Calculated properties

At the MACE-MPA-0 (machine-learned potential) level, a Mn-on-Pt substitution (site 1 of 2) in AlPt2 (space group Pnma) (1/16 substitution) shows a substitution energy E_sub of 0.4 eV.

According to PET-OMAD-S (machine-learned potential), C14 LuMg2 has a C44 of 20.35 GPa, a ν (Hill average) of 0.281, a longitudinal sound velocity vl (polycrystalline) of 3.893 km s⁻¹, a transverse elastic wave velocity in the polycrystal of 2.149 km s⁻¹ and a θD from the mean sound velocity of 247.6 K.

At the MS-B86bl level, the (110) surface of MoPt3 (space group Pmmm) (4.5 Å film) (remark: doubtful: it includes the strain energy of another functional's geometry) shows a surface energy γ of 1.9 J/m^2.

According to GFN1-xTB (tight binding), Al8As2BiP5 (space group Pm) has an atomic volume of 23 Å³ per atom.

According to PBEsol, spinel MgS4Sc2 has a total (electronic + ionic) dielectric constant of 16.

At the SCAN+rVV10 level, a neutral Sr self-interstitial in Al6PtSr (space group P4/mmm) (32-atom supercell, referenced to the pure elements) (remark: doubtful: it includes the strain energy of another functional's geometry) shows an E_form of 2.7 eV.

At the r²SCAN level, a neutral Al vacancy defect (site 2 of 3) in Al3GaIn4N8 (space group Cm) (32-atom supercell, referenced to the pure elements) (remark: doubtful: the cell, or its vacuum, may be too small for this result) shows an E_form of 9.0 eV.

According to PBEsol, PrSn2 (space group Cmmm) has a near-Fermi-level density of states (DOS, window half-width ≈ 0.2 eV) of 2.271 states/eV per atom, a spin polarisation near the Fermi level of 76.50 % and a maximum local spin moment of 2.080 μB.

At the r²SCAN level, the Mg2O3Zn(100) surface (space group Cmc2_1) (9.8 Å slab) shows an ionization potential (IP) of 5.6 eV.

According to CAM-B3LYP, a neutral Ti vacancy in TiVO3 (space group R3c) (40-atom cell) has a computed largest gap near EF of 3.617 eV, a computed ε(lowest unoccupied) − ε(highest occupied) of 3.617 eV, a M_tot per cell of 2 μB and a maximum local spin moment of 2.388 μB.

According to PET-OMAD-S (machine-learned potential), a neutral Se vacancy defect in PtSeTe (space group P-3m1) (24-atom supercell, referenced to the pure elements) (remark: doubtful: it includes the strain energy of another functional's geometry) has an E_form of 1.8 eV.

According to HSE06, a neutral Zn vacancy defect (site 1 of 4) in CoIrZn6 (space group Pmm2) (32-atom supercell) has a near-Fermi-level density of states (DOS, window half-width ≈ 0.4 eV) of 0.310 states/eV per atom.

According to SevenNet-l3i5 (machine-learned potential), Al2O7Si2 (space group P2_1/c) has a ΔEf of -2.9 eV atom⁻¹. As measured, Al2O7Si2 (metakaolinite) has a formation enthalpy of -792.7 kcal/mol, or -3.125 eV/atom (298 K).

At the PBEsol level, Ag2GaS3 (space group Cc) shows a ΔEf of -0.3 eV atom⁻¹.

According to r²SCAN, a neutral Bi vacancy defect in BiCuS3Sr (space group Cmcm) (36-atom supercell) has a M_tot per cell of 3 μB and a maximum local spin moment of 0.282 μB.

At the r2SCAN+D3(BJ) level, Ga3AlSe2S2 (space group Cm) shows a directional harmonic mean hole mass ⟨1/mh*⟩⁻¹ of 0.426 m_0.

At the PBEsol level, a Br-on-Te substitution (12-fold site) in keithconnite (Pd20Te7) (1/14 substitution) shows a substitution energy E_sub of 1.5 eV.

According to r2SCAN+rVV10, the BiRuSb(010) surface (space group P2_1/c) (10.2 Å slab) has an electron work function of 4.6 eV.

At the rVV10 level, the PdPtSe2Te2(010) surface (space group Pc) (13.0 Å slab) (remark: doubtful: it includes the strain energy of another functional's geometry) shows a surface energy γ of 0.4 J/m^2.

According to HISS+SOC, a two-dimensional crystal of AuBr4Tl (space group C2/m) (thickness 1 layer) has a computed direct gap Eg,dir of 2.169 eV.

At the HSE06 level, the (110) surface of Zr2InAl (space group P4/mmm) (4.3 Å film) shows an electron work function of 3.7 eV.

According to LDA, a Ge-on-Zn substitution in wurtzite-stannite copper zinc silicon selenide (1/4 substitution) (remark: doubtful: it includes the strain energy of another functional's geometry) has a substitution energy E_sub of 1.6 eV.

At the HSE06 level, neutral Sc on the Hf site in Co4Hf2ScSi4 (space group C2/m) (33-atom supercell, referenced to the pure elements) (remark: doubtful: it includes the strain energy of another functional's geometry) shows an E_form of 0.3 eV.

According to PET-OMat-S (machine-learned potential), the MgSe3Zn2(100) surface (space group I-4m2) (10.1 Å slab) has a surface energy γ of 0.3 J/m^2.

According to PBEsol, the Pb3Se5Sn2(010) surface (space group Immm) (9.1 Å slab) has an electron affinity χ of 3.8 eV.

At the PBEsol level, a Fe-on-Mo substitution (next to 1 Mo, 3 Ta and 4 W) in Mo4Ta2W3 (space group P-3m1) (1/16 substitution) shows a substitution energy E_sub of 0.9 eV.

At the HSE06 level, a Hf-on-Zn substitution in CZTS (space group I-4) (1/5 substitution) shows a computed ε(lowest unoccupied) − ε(highest occupied) of 0.000 eV.

At the r²SCAN level, a two-dimensional crystal of Hf3Se8Te2Ti2 (space group Cm) (2-layer) (remark: doubtful) shows an electron work function of 5.2 eV.

At the vdW-DF-cx level, niobium pentoxide (space group C2/m) (remark: doubtful: it relaxed to a cell whose proportions differ from the given one's by over 8%) shows a ΔEf of -2.7 eV atom⁻¹. In the lab, Nb2O5 (phase not stated) shows a formation enthalpy of -462.96 kcal/mol, or -2.868 eV/atom (298 K).

At the PBEsol level, a Tl-on-In substitution in AgCuGaInSe4 (space group I-4) (1/4 substitution) shows a computed ε(lowest unoccupied) − ε(highest occupied) of 0.000 eV.

According to r2SCAN+SOC, the In3Zn2(100) surface (space group P4/mbm) (7.2 Å slab) has an electron work function of 4.2 eV.

At the r²SCAN level, C2Fe3P2RuSc2 (space group Cm) shows an atomic volume of 12 Å³ per atom.